DFT results

r2SCAN predicts that ThCr2Si2-type BaPd2As2 in I4/mmm (no spin) has a D_calc of 7.80 g cm⁻³, an E_coh of 4.02 eV per atom and a DOS(EF) of 0.425 per eV per atom.
r2SCAN predicts that monoclinic Br4 Cl3 Pb2 Tl1 in C2/m has a D_calc of 5.71 g cm⁻³, a formation energy ΔEcp relative to the most competing phases of 20 meV atom⁻¹ and an E_coh of 2.70 eV per atom.
r2SCAN predicts that tetragonal Ir3 Ni4 Os1 in P-4m2 has a D_calc of 16.86 g cm⁻³, a formation energy ΔEcp relative to the most competing phases of 16 meV atom⁻¹, an E_coh of 6.01 eV per atom and a DOS(EF) of 0.88 per eV per atom.
r2SCAN predicts that TlAs2O6 in P-31m has a D_calc of 6.53 g cm⁻³, a formation energy ΔEcp relative to the most competing phases of -36 meV atom⁻¹ and an E_coh of 4.00 eV per atom.
r²SCAN+rVV10 predicts that tetragonal Ca1 Cd1 Cl1 F3 in P4/nmm has a D_calc of 4.67 g cm⁻³, a formation energy ΔEcp relative to the most competing phases of 35 meV atom⁻¹ and an E_coh of 4.35 eV per atom.
r²SCAN+rVV10 predicts that LaBN2 in Cmc21 has a D_calc of 5.54 g cm⁻³, a formation energy ΔEcp relative to the most competing phases of 63 meV atom⁻¹ and an E_coh of 6.59 eV per atom.
r²SCAN+rVV10 gives tetragonal Bi1 H1 Zr1 in P4/nmm a D_calc of 9.47 g cm⁻³, a formation energy ΔEcp relative to the most competing phases of 23 meV atom⁻¹, an E_coh of 4.12 eV per atom and a DOS(EF) of 0.17 per eV per atom.
r2SCAN predicts that rhombohedral potassium iodate in R3m has a D_calc of 3.99 g cm⁻³, a formation energy ΔEcp relative to the most competing phases of 8 meV atom⁻¹ and an E_coh of 3.12 eV per atom. Measurements on KIO3 (monoclinic) find a density of 3.93 g/cm³ (305 K).
PBEsol predicts that orthorhombic Hf2 Li1 Os3 Si3 in Amm2 has a D_calc of 12.82 g cm⁻³ and a DOS(EF) of 0.21 per eV per atom.
r2SCAN predicts that cubic K2 O6 Sn1 W1 in Fm-3m has a D_calc of 6.27 g cm⁻³ and an E_coh of 5.15 eV per atom.
r2SCAN gives hexagonal Al6 Tb1 Th2 in P6/mmm a D_calc of 6.29 g cm⁻³, a formation energy ΔEcp relative to the most competing phases of 31 meV atom⁻¹ and a DOS(EF) of 0.46 per eV per atom.
r2SCAN predicts that Si7P6S2 in P2/m has a D_calc of 2.06 g cm⁻³, a formation energy ΔEcp relative to the most competing phases of 13 meV atom⁻¹ and an E_coh of 4.21 eV per atom.
r2SCAN predicts that trigonal Co1 Cu1 Ge2 Hf2 in P3m1 has a D_calc of 11.05 g cm⁻³, a formation energy ΔEcp relative to the most competing phases of 13 meV atom⁻¹, an E_coh of 5.43 eV per atom and a DOS(EF) of 0.11 per eV per atom.
r2SCAN predicts that monoclinic F6 Sr2 Zn1 in C2/c has a D_calc of 4.20 g cm⁻³, a formation energy ΔEcp relative to the most competing phases of 64 meV atom⁻¹ and an E_coh of 4.77 eV per atom.
r2SCAN gives Nb2OsB2 in P4/mnc a D_calc of 11.06 g cm⁻³, a formation energy ΔEcp relative to the most competing phases of 24 meV atom⁻¹, an E_coh of 7.34 eV per atom and a DOS(EF) of 0.45 per eV per atom.
r²SCAN+rVV10 gives Rh2TlP2 in I4/mmm a D_calc of 8.03 g cm⁻³, an E_coh of 4.74 eV per atom and a DOS(EF) of 0.307 per eV per atom.
r2SCAN predicts that B2 ScAu has a D_calc of 10.37 g cm⁻³, a formation energy ΔEcp relative to the most competing phases of -51 meV atom⁻¹, an E_coh of 4.58 eV per atom and a DOS(EF) of 0.59 per eV per atom.
r2SCAN gives Heusler Rh2MnGe in Fm-3m a D_calc of 10.07 g cm⁻³, a formation energy ΔEcp relative to the most competing phases of -15 meV atom⁻¹, an E_coh of 5.08 eV per atom and a DOS(EF) of 0.28 per eV per atom.
r2SCAN gives triclinic B2 F6 H2 Mg1 in P1 a D_calc of 2.11 g cm⁻³, a formation energy ΔEcp relative to the most competing phases of 74 meV atom⁻¹ and an E_coh of 4.67 eV per atom.
r²SCAN+U predicts that monoclinic Ca2 Ni2 O5 in C2 has a D_calc of 3.68 g cm⁻³.
r2SCAN predicts that rhombohedral In4 Ir4 Sc1 in R-3m has a D_calc of 12.93 g cm⁻³ and a DOS(EF) of 0.502 per eV per atom.
optB86b-vdW predicts that rhombohedral zirconium monochloride (ZrCl) in R-3m has a D_calc of 4.69 g cm⁻³, a formation energy ΔEcp relative to the most competing phases of -32 meV atom⁻¹ and a DOS(EF) of 0.27 per eV per atom.
r2SCAN predicts that orthorhombic Cu2 Rh2 Y3 Zn4 in Immm has a D_calc of 7.22 g cm⁻³, an E_coh of 3.84 eV per atom and a DOS(EF) of 0.483 per eV per atom.
r²SCAN+rVV10 predicts that hexagonal Ce1 H1 P1 in P63/mmc has a D_calc of 5.94 g cm⁻³, a formation energy ΔEcp relative to the most competing phases of 24 meV atom⁻¹ and an E_coh of 4.54 eV per atom.